{"formula": "O at the asymmetric Σ75 52.2° GB with planes (3 4̄ 0)/(2 1̄1 10) in face-centred cubic Rh", "case": "lowest-energy configuration from the search, coverage 3.69 nm⁻²", "xc": "r²SCAN", "remark": "the solute changed the boundary's structure; a lower structure may exist", "minimum O-Rh distance [angstrom]": 1.96, "mean net atomic charge of the O solutes from Bader analysis [e]": -0.88, "average volume of the Voronoi polyhedra around the O solute atoms [Å^3]": 11.8}